[r²SCANh] NaSc2NbO6 [No. 146]: formation energy per atom = -3.3 eV per atom
[HSE06] NaCl-type YAs: formation energy per atom = -1.8 eV per atom; vs experiment: formation enthalpy -77.4 kcal/mol, or -1.68 eV/atom (NaCl structure)
[r²SCAN+rVV10] RaBaPb [No. 6]: formation energy per atom = -0.7 eV per atom
[PBE] ThSnAs2 [No. 123]: formation energy per atom = -0.7 eV per atom
[r²SCAN] RbK4NaO3 [No. 129]: formation energy per atom = -1.1 eV per atom
[r²SCAN] La3Mg4Cd4 [R-3m]: formation energy per atom = -0.3 eV per atom
[r²SCAN+U] Ni2Mn3O8 [No. 2]: formation energy per atom = -1.7 eV per atom
[r²SCAN] HBO2 [No. 144]: formation energy per atom = -1.9 eV per atom; vs experiment: HBO2 (III, orthorhombic, Pnma): formation enthalpy -797.5 kJ/mol, or -2.066 eV/atom (298 K)
[r²SCAN] SmAg3(PO4)3 [No. 226]: formation energy per atom = -1.9 eV per atom
[r²SCAN+rVV10] AsCl2F [No. 2]: formation energy per atom = -1.3 eV per atom
[PBE] Cs2MgPb4 [No. 36]: formation energy per atom = -0.2 eV per atom
[r²SCAN] LiCo3CrS5 [No. 166]: formation energy per atom = -0.8 eV per atom